Compound  System  Method  Result
wurtzite ZnO with Na on 25% of the cation sites and B on 25% of the cation sites  stress-free, one quasi-random Zn24Na12B12O48 cell  r2SCAN+rVV10  mean Born effective charge of Zn (perpendicular to c) 2.01 e; mean Born effective charge of Zn (along c) 2.03 e; mean Born effective charge of Na (perpendicular to c) 1.04 e; mean Born effective charge of Na (along c) 1.09 e; mean Born effective charge of B (perpendicular to c) 2.30 e; mean Born effective charge of B (along c) 2.11 e
wz-ZnO with a cation-site Ca concentration of 25%  (0001) film at +2% biaxial strain, one quasi-random Zn36Ca12O48 cell  r2SCAN+rVV10  mean Born effective charge of Zn (perpendicular to c) 2.07 e; mean Born effective charge of Zn (along c) 2.05 e; mean Born effective charge of Ca (perpendicular to c) 2.23 e; mean Born effective charge of Ca (along c) 2.37 e; mean Born effective charge of O (perpendicular to c) -2.11 e; mean Born effective charge of O (along c) -2.13 e
wz-ZnS with a cation-site Cd concentration of 8.33%  stress-free, one quasi-random Zn44Cd4S48 cell  r2SCAN+rVV10  mean Born effective charge of Zn (perpendicular to c) 1.93 e; mean Born effective charge of Zn (along c) 2.03 e; mean Born effective charge of Cd (perpendicular to c) 2.03 e; mean Born effective charge of Cd (along c) 2.13 e; mean Born effective charge of S (perpendicular to c) -1.94 e; mean Born effective charge of S (along c) -2.04 e